Relaxed structures from a DFT study of Sr on Ga's site in GaAlAs2 (P-4m2)

They can include metastable forms and reference structures, such as a clean host or a free molecule. Learned potentials proposed many of the starting structures, and made any amorphous part.

A periodic cell (Al12As24Ga11Sr, charge -1), relaxed in r2SCAN with forces of up to 0.10 eV/Å left:
48
Lattice="-4.0142 -8.0284 -5.6691 4.0142 -8.0284 5.6691 -8.0284 4.0142 5.6691" pbc="T T T"
Al -6.005 -5.946 -2.828
As -6.023 -7.997 -1.456
As -1.982 -8.011 -1.484
As -1.943 -12.108 -1.377
As -5.994 -3.96 -1.405
As -1.98 -3.943 -1.404
Ga -3.985 -8.004 -0.067
Ga -8.005 -3.968 -0.041
Ga -3.987 -3.986 -0.003
Sr 0.016 -0.393 0.221
As -0.029 -10.078 1.344
As -3.99 -9.99 1.341
As -0.026 -6.101 1.329
As -8.036 -5.998 1.389
As -4.017 -6.01 1.383
As -8.035 -1.976 1.41
As -4.01 -1.97 1.395
As 0.043 -13.903 1.575
As -0.001 -2.704 1.94
Al -5.98 -10.001 2.759
Al -2.009 -10.02 2.797
Al 1.931 -10.021 2.781
Al -6.021 -6.007 2.808
Al -2.012 -6.008 2.804
Al 1.957 -6.008 2.772
Al -6.02 -1.976 2.81
Al -9.959 -6.091 2.92
Al -2.083 -2.054 2.918
Al -10.005 -1.926 2.872
As -5.822 -11.999 4.053
As 1.838 -8.014 4.06
As -6.036 -8.021 4.211
As -2.067 -8.017 4.211
As -6.024 -4.001 4.214
As -6.015 0.044 4.213
As -2.095 -4.053 4.308
Ga -4.048 -8.009 5.646
Ga -0.028 -8.015 5.565
Ga -8.03 -4.076 5.636
Ga 0.002 -4.015 5.639
Ga -8.022 -0.076 5.645
Ga -8.006 -8.094 5.694
Ga -4.066 -4.052 5.718
Ga -4.015 0.008 5.651
As 0.045 -6.043 7.024
As -4.04 -6.045 7.121
As -4.027 -1.994 7.071
Al -1.942 -5.987 8.432

A periodic cell (Al12As24Ga11Sr, charge +1), relaxed in r2SCAN with forces of up to 0.18 eV/Å left:
48
Lattice="-4.0142 -8.0284 -5.6691 4.0142 -8.0284 5.6691 -8.0284 4.0142 5.6691" pbc="T T T"
Sr -3.99 -8.003 -4.846
Al -6.123 -5.895 -2.786
As -5.983 -8.027 -1.52
As -2.032 -8.033 -1.548
As -2.006 -12.131 -1.398
As -6.047 -3.923 -1.368
As -1.978 -3.927 -1.381
Ga -3.998 -8.032 -0.067
Ga -8.088 -3.995 -0.044
Ga -4.002 -3.996 -0.004
As -4.015 -10.024 1.357
As -0.002 -9.976 1.388
As 0.003 -6.104 1.388
As -8.025 -6.039 1.355
As -4.006 -6.028 1.351
As -8.048 -1.988 1.393
As -4.014 -1.983 1.374
As -0.003 -2.659 1.746
As -0.005 -13.349 1.773
Al -6.005 -10.079 2.793
Al -2.027 -10.019 2.787
Al -6.011 -6.027 2.756
Al -2.021 -6.042 2.786
Al -6.019 -2.005 2.768
Al -9.951 -6.152 2.857
Al -2.1 -2.121 2.875
Al -9.958 -1.875 2.886
As -6.04 -12.036 4.213
As -5.983 -8.026 4.165
As -2.033 -8.028 4.21
As 2.03 -8.033 4.246
As -6.016 -4.022 4.168
As -5.979 -0.007 4.172
As -2.054 -4.101 4.287
Ga -7.986 -7.936 5.521
Ga -4.02 -8.021 5.637
Ga 0.006 -8.014 5.56
Ga -8.021 -4.02 5.552
Ga -7.968 -0.104 5.55
Ga -3.998 -0.031 5.615
Ga -4.064 -4.043 5.673
Ga -0.015 -4.027 5.663
As -4.028 -6.045 7.073
As -0.016 -6.04 7.058
As -4.007 -2.02 7.051
Al -6.019 -5.963 8.483
Al -2.01 -5.978 8.481
Al -6.01 -2.075 8.472

A periodic cell (Al12As24Ga11Sr, charge +1, atomic moments summing to 1.1 μB), relaxed in r2SCAN with forces of up to 0.12 eV/Å left:
48
Lattice="-4.0142 -8.0284 -5.6691 4.0142 -8.0284 5.6691 -8.0284 4.0142 5.6691" pbc="T T T"
Al -2.023 -10.1 -2.751
Al -6.14 -5.997 -2.783
Al -1.996 -5.915 -2.739
As -2.019 -8.005 -1.467
As -2.023 -12.106 -1.387
As -6.069 -8.028 -1.427
As -5.971 -3.976 -1.401
As -1.982 -3.938 -1.349
Ga -4.022 -7.981 -0.068
Ga -0.026 -11.986 -0.013
Ga -0.022 -8.02 -0.027
Ga 0.002 -4.055 0.037
Ga -7.927 -4.007 0.015
Ga -3.985 -4.013 0.039
Sr -11.424 -3.957 0.199
As -3.99 -9.991 1.316
As -0.009 -9.992 1.413
As -0.028 -6.068 1.43
As -8.103 -6.032 1.408
As -4.054 -6.031 1.413
As -8.103 -1.989 1.403
As -4.069 -1.994 1.41
As -0.057 -13.638 1.735
As -0.073 -2.328 1.697
Al -6.009 -9.951 2.684
Al -2.031 -10.026 2.796
Al 1.98 -9.996 2.846
Al 1.97 -6.081 2.848
Al -6.072 -6.027 2.813
Al -2.049 -6.033 2.822
Al -6.074 -2.014 2.814
Al -2.133 -2.046 2.897
As -5.444 -12.062 3.743
As -6.057 -8.047 4.226
As -2.024 -8.042 4.222
As -6.063 -4.021 4.217
As -6.061 -0.013 4.248
As 2.074 -8.042 4.266
As -2.083 -4.06 4.277
Ga 0.037 -8.074 5.569
Ga -4.031 -8.033 5.624
Ga -0.046 -4.021 5.647
Ga -4.074 -4.043 5.672
Ga -4.053 -0.015 5.66
As 0.002 -6.073 7.002
As -4.075 -6.055 7.066
As -4.069 -2.025 7.071
Al -2.02 -6.141 8.371

A periodic cell (Al12As24Ga11Sr, atomic moments summing to 0.6 μB), relaxed in r2SCAN with forces of up to 0.13 eV/Å left:
48
Lattice="-4.0142 -8.0284 -5.6691 4.0142 -8.0284 5.6691 -8.0284 4.0142 5.6691" pbc="T T T"
Sr -3.991 -7.991 -5.051
Al -6.113 -5.922 -2.777
As -6.004 -8.027 -1.491
As -2.009 -8.025 -1.518
As -1.982 -12.127 -1.401
As -6.048 -3.939 -1.372
As -1.967 -3.93 -1.37
Ga -3.993 -8.023 -0.065
Ga -8.077 -3.99 -0.036
Ga -4.002 -4 -0.005
As -4.003 -10.022 1.344
As -0.006 -9.987 1.356
As -0.002 -6.082 1.364
As -8.033 -6.029 1.373
As -4.01 -6.027 1.367
As -8.05 -1.99 1.402
As -4.013 -1.987 1.384
As 0.007 -13.417 1.814
As 0.006 -2.574 1.778
Al -5.992 -10.063 2.774
Al -2.015 -10.029 2.781
Al -6.017 -6.027 2.777
Al -2.01 -6.033 2.788
Al -6.02 -2.001 2.784
Al -9.955 -6.124 2.888
Al -2.088 -2.1 2.89
Al -9.955 -1.891 2.911
As -5.978 -12.043 4.145
As -6.002 -8.038 4.176
As -2.038 -8.033 4.198
As 1.974 -8.04 4.173
As -6.023 -4.017 4.18
As -5.998 0.003 4.191
As -2.063 -4.087 4.288
Ga -7.994 -7.963 5.581
Ga -4.024 -8.029 5.632
Ga -0.002 -8.035 5.558
Ga -8.023 -4.014 5.594
Ga -0.003 -4.03 5.648
Ga -7.979 -0.069 5.613
Ga -4.012 -0.02 5.631
Ga -4.065 -4.052 5.68
As 0.003 -6.051 7.037
As -4.033 -6.056 7.076
As -4.012 -2.017 7.053
Al -6.046 -5.996 8.465
Al -1.991 -6.004 8.457
Al -6.033 -2.054 8.457

A periodic cell (Al12As24Ga11Sr, charge +1), relaxed in r2SCAN with forces of up to 0.15 eV/Å left:
48
Lattice="-4.0142 -8.0284 -5.6691 4.0142 -8.0284 5.6691 -8.0284 4.0142 5.6691" pbc="T T T"
Al -5.944 -5.96 -2.807
As -5.955 -8.014 -1.455
As -1.972 -7.971 -1.404
As -6.026 -3.982 -1.385
As -1.971 -3.915 -1.376
As -1.97 -11.992 -1.322
Ga -4.022 -12.035 0.029
Ga -7.928 -7.993 -0.004
Ga -3.978 -8.027 0.003
Ga -8.055 -3.991 0.003
Ga -4.011 -3.988 0.01
As -0.066 -10.152 1.329
As -3.993 -10.022 1.408
As -7.972 -6.002 1.421
As -3.983 -6.005 1.405
As -3.936 -1.95 1.369
As 0.076 -14.032 1.534
As -8.005 -2.011 1.466
As 0.089 -6.385 1.734
As 0.088 -2.413 1.73
Al -2.016 -10.054 2.829
Al -5.98 -6.024 2.844
Al -5.964 -1.995 2.808
Al -5.938 -10.07 2.874
Al -9.899 -6.008 2.917
Al -2.072 -6.044 2.922
Al -2.004 -2.07 2.921
Al -9.984 -1.939 2.881
As 1.231 -7.826 3.541
As -6.043 -8.037 4.244
As -5.98 -4.002 4.236
As -5.923 -0.012 4.24
As -6.023 -12.047 4.262
As -2.21 -8.064 4.265
As -2.04 -4.051 4.322
Sr 3.304 -8.295 5.56
Ga -0.225 -7.956 5.62
Ga -7.994 -4.124 5.632
Ga -7.925 0.123 5.589
Ga -8 -8.16 5.7
Ga -4.126 -8.052 5.736
Ga -4.033 -4.031 5.719
As -3.997 -6.025 7.129
As 0.053 -6.027 7.09
As -3.885 -1.977 7.054
Al -6.103 -6.046 8.32
Al -1.949 -5.972 8.524
Al -5.801 -1.727 8.455

A periodic cell (Al12As24Ga11Sr, charge +1, atomic moments summing to 1.2 μB), relaxed in r2SCAN with forces of up to 0.10 eV/Å left:
48
Lattice="-4.0142 -8.0284 -5.6691 4.0142 -8.0284 5.6691 -8.0284 4.0142 5.6691" pbc="T T T"
Al -5.997 -5.956 -2.761
As -1.972 -12.104 -1.364
As -5.979 -8.027 -1.431
As -1.977 -8.024 -1.419
As -6.04 -3.966 -1.359
As -1.975 -3.956 -1.368
Ga -4.003 -12.054 0.011
Ga -7.981 -8.029 0.006
Ga -3.981 -8.034 -0.003
Ga -8.072 -3.999 0.016
Ga -4.007 -4.002 0.01
Sr -0.61 -0.092 0.109
As -4.002 -10.039 1.402
As -0.018 -10.037 1.373
As -7.989 -6.023 1.42
As -4.001 -6.018 1.403
As -0.02 -6.016 1.365
As -7.995 -1.996 1.447
As -3.951 -1.989 1.412
As 0.076 -13.779 1.66
As 0.076 -2.398 1.741
Al -2.012 -10.054 2.822
Al -5.991 -6.026 2.828
Al -2.011 -6.014 2.819
Al -5.973 -1.994 2.826
Al -5.977 -10.089 2.853
Al -9.907 -6.066 2.922
Al -2.008 -2.078 2.934
Al -9.938 -1.961 2.914
As 1.376 -8.025 3.716
As -6.021 -8.041 4.224
As -2.124 -8.035 4.216
As -5.988 -4.012 4.23
As -5.959 0.006 4.235
As -6.031 -12.056 4.264
As -2.024 -4.079 4.314
Ga -0.159 -8.025 5.644
Ga -7.993 -4.015 5.632
Ga -7.969 0.016 5.616
Ga -7.992 -8.058 5.652
Ga -4.068 -8.039 5.682
Ga -4.031 -4.034 5.703
As -3.97 -6.043 7.1
As 0.059 -6.041 7.083
As -3.966 -2.012 7.086
Al -6.02 -6.128 8.382
Al -6.019 -1.894 8.372
Al -1.943 -5.99 8.516

A periodic cell (Al12As24Ga11Sr, atomic moments summing to 0.6 μB), relaxed in r2SCAN with forces of up to 0.14 eV/Å left:
48
Lattice="-4.0142 -8.0284 -5.6691 4.0142 -8.0284 5.6691 -8.0284 4.0142 5.6691" pbc="T T T"
Sr -3.902 -8.265 -5.135
Al -6.041 -5.945 -2.784
As -5.998 -8.026 -1.453
As -1.995 -8.029 -1.476
As -6.005 -3.968 -1.365
As -1.974 -3.962 -1.361
As -1.968 -12.147 -1.347
Ga -3.985 -8.031 -0.037
Ga -8.026 -3.978 -0.025
Ga -3.986 -4.016 0.026
As -3.984 -10.02 1.374
As 0.001 -10.023 1.389
As 0.001 -6.107 1.404
As -8.029 -6.019 1.396
As -4.004 -6.036 1.402
As -8.029 -1.987 1.426
As -4.002 -1.996 1.412
As 0.032 -13.682 1.676
As 0.005 -2.74 1.936
Al -5.977 -10.029 2.789
Al -1.999 -10.041 2.816
Al 1.983 -10.027 2.822
Al -2.01 -6.05 2.831
Al -6.012 -6.022 2.813
Al -6.011 -1.996 2.82
Al -9.975 -1.918 2.9
Al -9.921 -6.134 2.952
Al -2.112 -2.102 2.955
As -5.895 -12.021 4.118
As 1.973 -8.056 4.189
As -6.004 -8.028 4.214
As -2.022 -8.049 4.237
As -6.01 -4.015 4.22
As -5.989 0.015 4.226
As -2.06 -4.106 4.338
Ga 0.017 -8.035 5.596
Ga -8.012 -4.051 5.629
Ga -7.989 -0.102 5.63
Ga -7.979 -8.003 5.654
Ga -4.016 -8.025 5.657
Ga -4.06 -4.056 5.733
Ga 0.004 -4.043 5.698
Ga -3.999 -0.016 5.662
As -4.022 -6.063 7.118
As 0.033 -6.068 7.074
As -4.008 -2.01 7.089
Al -1.961 -6 8.47
Al -6.022 -2.059 8.496

A periodic cell (Al12As24Ga11Sr, atomic moments summing to 0.6 μB), relaxed in r2SCAN with forces of up to 0.13 eV/Å left:
48
Lattice="-4.0142 -8.0284 -5.6691 4.0142 -8.0284 5.6691 -8.0284 4.0142 5.6691" pbc="T T T"
Al -6.015 -5.958 -2.846
Al -2.019 -5.93 -2.822
Al -1.941 -10.106 -2.702
As -2.004 -7.99 -1.478
As -1.996 -12.121 -1.35
As -6.046 -7.978 -1.44
As -5.975 -3.965 -1.427
As -2 -3.963 -1.386
Ga -4.003 -7.973 -0.072
Ga 0.012 -12.088 0.043
Ga -0.018 -8.076 -0.027
Ga -0.011 -4.134 -0.004
Ga -4 -3.986 0.014
Ga -7.968 -3.929 -0.049
Sr -11.62 -4.521 0.161
As -3.994 -9.955 1.329
As -0.023 -10.057 1.385
As -0.029 -6.115 1.419
As -8.091 -5.967 1.379
As -4.05 -6 1.398
As -4.048 -1.971 1.404
As -8.062 -1.946 1.398
As 0.011 -13.984 1.503
As -0.062 -2.684 1.962
Al -6.002 -9.888 2.708
Al -2.025 -10.005 2.799
Al 1.955 -10.007 2.817
Al 1.979 -6.056 2.84
Al -6.064 -5.963 2.809
Al -2.053 -6.016 2.826
Al -6.06 -1.938 2.813
Al -2.167 -2.028 2.954
As -5.642 -11.936 3.867
As -6.059 -7.969 4.216
As -2.031 -8.019 4.222
As 2.003 -8.046 4.195
As -6.056 -3.958 4.214
As -6.047 0.09 4.23
As -2.102 -4.058 4.317
Ga -4.038 -7.988 5.62
Ga 0.027 -8.028 5.576
Ga -4.041 0.033 5.649
Ga -4.096 -4.01 5.711
Ga -0.038 -4.002 5.676
As 0.042 -6.053 7.019
As -4.056 -6.023 7.088
As -4.057 -1.962 7.07
Al -1.964 -5.989 8.377

A periodic cell (Al12As24Ga11Sr, charge -1), relaxed in r2SCAN with forces of up to 0.19 eV/Å left:
48
Lattice="-4.0142 -8.0284 -5.6691 4.0142 -8.0284 5.6691 -8.0284 4.0142 5.6691" pbc="T T T"
Sr -3.989 -7.93 -5.56
Al -6.049 -5.967 -2.779
As -5.992 -8.047 -1.462
As -1.953 -8.014 -1.493
As -1.97 -12.125 -1.42
As -5.99 -3.978 -1.377
As -1.929 -3.941 -1.382
Ga -3.954 -8.014 -0.079
Ga -7.974 -4.003 0.001
Ga -3.956 -4.007 -0.015
As -3.965 -10.016 1.314
As -0.014 -10.024 1.314
As -0.019 -6.029 1.34
As -8.014 -6.046 1.4
As -3.995 -6.032 1.382
As -8.018 -1.994 1.415
As -3.976 -2.004 1.4
As 0.037 -13.641 1.741
As 0.045 -2.295 1.656
Al -5.945 -10.043 2.74
Al -1.993 -10.057 2.783
Al -6.002 -6.039 2.803
Al -1.998 -6.048 2.803
Al -5.989 -2.011 2.805
Al -9.968 -6.094 2.892
Al -2.004 -2.092 2.877
Al -9.953 -1.909 2.902
As -5.719 -12.06 4.001
As 1.793 -8.07 3.985
As -6.024 -8.063 4.196
As -2.046 -8.061 4.206
As -6.003 -4.026 4.209
As -5.992 -0.008 4.219
As -2.045 -4.084 4.272
Ga -0.008 -8.068 5.567
Ga -8.024 -8.023 5.64
Ga -4.031 -8.044 5.631
Ga -8.009 -4.003 5.641
Ga 0.013 -4.05 5.636
Ga -3.987 -0.028 5.64
Ga -4.029 -4.063 5.679
Ga -7.984 -0.006 5.678
As 0.059 -6.087 7.011
As -4.003 -6.067 7.081
As -4.005 -2.027 7.069
Al -6.063 -6.067 8.405
Al -1.928 -6.06 8.425
Al -6.066 -2.02 8.419

A periodic cell (Al12As24Ga11Sr, charge -1), relaxed in r2SCAN with forces of up to 0.18 eV/Å left:
48
Lattice="-4.0142 -8.0284 -5.6691 4.0142 -8.0284 5.6691 -8.0284 4.0142 5.6691" pbc="T T T"
Al -2.023 -10.093 -2.75
Al -6.074 -5.968 -2.761
Al -2.005 -5.916 -2.751
As -1.98 -7.996 -1.461
As -2.011 -12.102 -1.38
As -6.027 -8.015 -1.405
As -5.947 -3.98 -1.335
As -1.947 -3.946 -1.347
Ga -8.023 -8.029 0.02
Ga -3.969 -7.984 -0.047
Ga -0.02 -8.015 0.01
Ga -3.949 -3.999 0.049
Ga -0.044 -12.032 0.06
Ga -7.929 -3.993 0.056
Ga 0.013 -4.003 0.086
As -3.978 -9.979 1.332
As -0.038 -10.013 1.394
As -4.025 -6.024 1.44
As -0.041 -6.033 1.413
As -8.062 -6.027 1.454
As -8.06 -1.982 1.457
As -4.021 -1.997 1.456
As -0.025 -2.183 1.64
As -0.022 -13.796 1.674
Al -5.964 -9.981 2.742
Al -2.031 -10.047 2.839
Al 1.95 -10.047 2.805
Al 1.941 -6.05 2.828
Al -6.042 -6.032 2.856
Al -2.028 -6.037 2.859
Al -6.034 -1.997 2.86
Al -2.043 -2.041 2.915
As -5.349 -12.048 3.76
As 1.889 -8.065 4.121
As -2.044 -8.052 4.248
As -6.066 -8.054 4.264
As -2.053 -4.051 4.302
As -6.035 -4.017 4.261
As -6.029 0.012 4.282
Sr -7.625 -11.982 5.552
Ga 0.011 -8.085 5.604
Ga -4.038 -8.041 5.658
Ga -4.038 -4.037 5.714
Ga -0.017 -4.048 5.694
As 0.036 -6.117 7.029
As -4.038 -6.056 7.104
As -4.039 -2.012 7.114
Al -1.957 -6.094 8.421

A periodic cell (Al12As24Ga11Sr, atomic moments summing to 0.6 μB), relaxed in r2SCAN with forces of up to 0.12 eV/Å left:
48
Lattice="-4.0142 -8.0284 -5.6691 4.0142 -8.0284 5.6691 -8.0284 4.0142 5.6691" pbc="T T T"
Al -5.952 -5.96 -2.793
As -1.967 -12.075 -1.366
As -5.984 -8.007 -1.416
As -1.982 -7.989 -1.427
As -6.01 -3.973 -1.377
As -1.984 -3.937 -1.391
Sr -0.508 -0.325 -0.07
Ga 0.005 -12.136 0.026
Ga -3.996 -12.037 0.016
Ga -7.985 -8.018 0.016
Ga -3.974 -8.016 0.003
Ga -8.027 -3.99 0.013
Ga -3.997 -3.988 0.017
As -0.055 -10.095 1.33
As -3.988 -10.017 1.406
As -7.988 -6.008 1.431
As -3.992 -6.004 1.42
As -0.014 -6.05 1.378
As -3.956 -1.974 1.424
As 0.059 -13.996 1.53
As -8.004 -1.991 1.451
As 0.068 -2.429 1.774
Al -5.963 -10.048 2.846
Al -2 -10.033 2.837
Al -5.99 -6.019 2.848
Al -2.001 -6.004 2.845
Al -5.982 -1.983 2.84
Al -9.917 -6.043 2.932
Al -2.008 -2.053 2.946
Al -9.997 -1.943 2.871
As 1.349 -7.972 3.727
As -5.94 -12.031 4.211
As -6.04 -8.031 4.245
As -2.123 -8.019 4.243
As -5.994 -4.002 4.246
As -5.972 0.021 4.247
As -2.034 -4.053 4.328
Ga -8.014 -4.048 5.644
Ga -7.989 -0.022 5.643
Ga -4.078 -8.026 5.693
Ga -0.143 -7.996 5.665
Ga -4.034 -4.037 5.725
As -4.001 -6.033 7.139
As 0.065 -6.023 7.091
As -3.968 -2 7.094
Al -6.098 -6.074 8.375
Al -6.014 -1.873 8.4
Al -1.929 -5.981 8.508

A periodic cell (Al12As24Ga11Sr, charge -1), relaxed in r2SCAN with forces of up to 0.13 eV/Å left:
48
Lattice="-4.0142 -8.0284 -5.6691 4.0142 -8.0284 5.6691 -8.0284 4.0142 5.6691" pbc="T T T"
Al -1.977 -10.11 -2.765
Al -6.075 -5.962 -2.761
Al -1.95 -5.927 -2.735
As -1.978 -8.019 -1.468
As -1.992 -12.13 -1.409
As -6.02 -8.041 -1.445
As -1.943 -3.942 -1.353
As -6.026 -3.975 -1.349
Ga -3.983 -8.016 -0.059
Ga -8.02 -3.998 0.014
Ga -3.981 -4.008 0.006
Sr 0.012 -15.852 0.16
As -3.984 -10.022 1.333
As -0.031 -9.997 1.334
As -8.044 -6.037 1.419
As -4.018 -6.034 1.401
As -0.033 -6.01 1.36
As -8.052 -1.997 1.438
As -4.003 -2.002 1.418
As 0.018 -2.244 1.657
As 0.013 -13.52 1.828
Al -5.963 -10.055 2.754
Al -2.011 -10.06 2.802
Al 1.946 -10.082 2.759
Al 1.946 -6.053 2.769
Al -6.028 -6.044 2.816
Al -2.014 -6.044 2.816
Al -6.015 -2.008 2.821
Al -2.025 -2.082 2.887
As -5.775 -12.072 4.024
As 1.805 -8.076 4.028
As -6.039 -8.068 4.212
As -2.062 -8.058 4.215
As -6.028 -4.027 4.217
As -6.012 -0.003 4.235
As -2.061 -4.078 4.283
Ga -0.024 -8.071 5.577
Ga -4.044 -8.05 5.645
Ga -0.006 -4.047 5.648
Ga -8.039 -7.989 5.651
Ga -4.053 -4.058 5.691
Ga -8.028 -3.981 5.652
Ga -7.994 0.031 5.703
Ga -4.01 -0.018 5.661
As 0.041 -6.086 7.023
As -4.027 -6.07 7.087
As -4.022 -2.028 7.081
Al -1.951 -6.064 8.433

A periodic cell (Al24As48Ga23Sr, atomic moments summing to 0.6 μB), relaxed in r2SCAN:
96
Lattice="8.0284 0 -11.3381 4.0142 12.0426 -5.6691 8.0284 4.0142 11.3381" pbc="T T T"
Sr 12.006 12.058 -16.403
Al 10.024 6.019 -14.149
As 10.048 12.048 -12.779
As 14.025 12.038 -12.787
As 9.998 7.98 -12.665
Ga 12.046 8.019 -11.293
Ga 8.031 12.04 -11.332
Ga 12.039 12.045 -11.332
As 12.043 6.015 -9.876
As 8.025 6.085 -9.891
As 12.05 10.045 -9.901
As 8.038 10.062 -9.9
As 16.044 14.029 -9.915
As 8.034 2.612 -9.54
Al 6.022 6.026 -8.479
Al 10.033 6.032 -8.473
Al 14.054 10.038 -8.482
Al 6.039 10.079 -8.488
Al 10.041 10.052 -8.491
Al 14.05 14.047 -8.489
Al 5.958 2.107 -8.409
Al 10.108 2.096 -8.409
As 6.038 8.045 -7.09
As 14.041 8.033 -7.07
As 10.026 8.05 -7.078
As 6.071 12.047 -7.104
As 10.078 12.047 -7.063
As 14.065 12.047 -7.069
As 5.978 4.076 -6.988
As 10.083 4.074 -6.99
Ga 12.029 8.045 -5.659
Ga 8.041 12.05 -5.709
Ga 8.033 4.027 -5.626
Ga 12.08 4.044 -5.586
Ga 8.025 8.029 -5.648
Ga 12.067 12.048 -5.646
Ga 16.068 12.04 -5.648
As 4.023 1.99 -4.237
As 8.028 2.006 -4.234
As 3.999 5.956 -4.209
As 8.022 6.038 -4.209
As 12.039 6.072 -4.215
As 8.033 10.049 -4.243
As 12.039 10.046 -4.227
As 16.052 10.037 -4.228
As 12.039 14.053 -4.223
As 16.051 14.064 -4.244
As 4.012 9.455 -3.88
Al 2.029 1.967 -2.825
Al 6.023 1.996 -2.82
Al 6.015 6.004 -2.804
Al 10.033 6.027 -2.804
Al 14.039 6.009 -2.818
Al 10.033 10.033 -2.815
Al 14.042 10.037 -2.817
Al 14.048 14.049 -2.819
Al 6.093 9.942 -2.745
Al 17.988 13.973 -2.747
As 13.966 4.011 -1.478
As 2.021 4.002 -1.425
As 6 3.999 -1.398
As 9.985 4.013 -1.405
As 10.043 8.031 -1.39
As 14.041 8.03 -1.408
As 10.031 12.044 -1.408
As 14.033 12.047 -1.404
As 6.065 7.967 -1.322
Ga 16.065 8.17 -0.053
Ga 3.999 4.017 0.025
Ga 7.999 4.008 0.02
Ga 12.021 4.016 -0.048
Ga 12.05 8.038 0.03
Ga 8.015 12.038 -0.01
Ga 12.033 12.056 0.027
Ga 16.015 12.087 0.047
Ga 8.07 8.002 0.071
As 4.019 2.005 1.434
As 12.047 6.015 1.429
As 8.027 10.043 1.439
As 12.045 10.046 1.448
As 8.037 5.999 1.47
As 12.044 14.058 1.453
Al 10.012 14.062 2.838
Al 6.018 2.012 2.858
Al 6.023 6.015 2.873
Al 10.05 6.012 2.862
Al 10.03 10.038 2.853
As 6.024 4.013 4.284
As 10.043 4.01 4.267
As 10.021 8.028 4.265
As 10.034 12.047 4.258
Ga 12.051 11.896 5.627
Ga 8.036 4.014 5.696
Ga 8.02 8.018 5.691
Ga 12.002 7.998 5.721
As 8.033 6.021 7.119

A periodic cell (Al24As48Ga23Sr, charge -1), relaxed in r2SCAN:
96
Lattice="8.0284 0 -11.3381 4.0142 12.0426 -5.6691 8.0284 4.0142 11.3381" pbc="T T T"
Al 9.991 9.956 -14.084
As 10.043 12.043 -12.783
As 14.031 12.03 -12.796
As 9.982 7.967 -12.688
Ga 12.04 12.031 -11.352
Ga 8.033 4.062 -11.303
Ga 8.005 7.993 -11.303
Ga 12.049 8.015 -11.338
Ga 8.049 12.018 -11.342
As 8.057 10.007 -9.953
As 16.022 14.006 -9.966
As 8.01 6.043 -9.873
As 12.042 6.012 -9.904
As 12.053 10.03 -9.921
As 8.044 2.21 -9.778
Al 6.039 2.063 -8.478
Al 10.042 2.061 -8.469
Al 6.01 6.028 -8.479
Al 10.034 6.025 -8.49
Al 10.041 10.047 -8.518
Al 14.062 10.039 -8.508
Al 6.08 10.055 -8.535
As 6.247 12.057 -7.232
As 5.993 4.041 -7.057
As 14.046 8.036 -7.094
As 6.018 8.05 -7.089
As 10.017 8.051 -7.109
As 10.111 12.043 -7.088
As 14.083 12.045 -7.09
As 10.07 4.044 -7.044
Ga 4.008 3.957 -5.662
Ga 8.027 4.018 -5.67
Ga 4.024 7.9 -5.654
Ga 8.021 8.035 -5.667
Ga 12.018 8.057 -5.701
Ga 8.098 12.048 -5.697
Ga 12.089 12.045 -5.661
Ga 16.082 12.045 -5.66
Ga 12.057 4.037 -5.629
Sr 3.948 11.755 -5.534
As 4.038 1.979 -4.274
As 8.027 2 -4.258
As 12.019 6.084 -4.274
As 16.068 14.06 -4.25
As 4.006 5.913 -4.244
As 8.018 6.027 -4.244
As 8.035 10.041 -4.247
As 12.05 10.038 -4.245
As 16.061 10.035 -4.243
As 12.046 14.044 -4.232
As 4.022 9.455 -3.829
Al 2.05 2.01 -2.861
Al 14.01 6.064 -2.873
Al 6.026 2.001 -2.838
Al 10.031 2.006 -2.842
Al 2.01 6.009 -2.822
Al 6.013 6.016 -2.824
Al 10.027 6.031 -2.834
Al 6.08 9.95 -2.755
Al 10.04 10.027 -2.832
Al 14.052 10.036 -2.826
Al 14.061 14.049 -2.829
As 13.761 4.036 -1.642
As 1.992 4.005 -1.417
As 5.991 4.004 -1.419
As 9.951 4.016 -1.426
As 10.047 8.025 -1.401
As 14.066 8.038 -1.409
As 10.031 12.037 -1.423
As 14.043 12.042 -1.414
As 6.098 7.972 -1.332
Ga 3.991 4.005 0.006
Ga 7.98 4.001 0.008
Ga 11.965 4.022 -0.041
Ga 12.06 8.024 0.009
Ga 7.998 12.016 -0.038
Ga 12.034 12.051 0.008
Ga 8.075 7.975 0.074
As 4.015 2.001 1.429
As 12.057 6.012 1.426
As 8.042 10.03 1.425
As 12.043 10.039 1.428
As 12.047 14.054 1.441
As 8.048 5.975 1.473
Al 6.017 2.009 2.842
Al 10.04 10.045 2.845
Al 9.975 14.047 2.782
Al 6.019 6.015 2.851
Al 10.062 6.006 2.855
As 10.033 8.027 4.247
As 6.026 4.013 4.268
As 10.051 4.003 4.263
As 10.054 12.059 4.252
Ga 8.039 4.015 5.683
Ga 8.026 8.025 5.671
As 8.033 6.026 7.101
